Calculated properties

When the reaction Pt(MeCp)(CH2)(CH3)2* → Pt(MeCp)(CH3)2* + CH2* on Si-terminated PtSi(011) (axes b < a < c) is calculated with rev-vdW-DF2 (remark: the barrier may be far too high, as the path may not begin at the reactant's lowest pose), the TS Pt···C distance (bond cleavage) is 3.30 Å, the ν‡ (magnitude of the imaginary frequency, fixed slab) is 63 1/cm, the net charge on the adsorbate at the saddle point (Bader partitioning) is -1.49 e and the change in forward activation energy on including zero-point energy is -0.07 eV.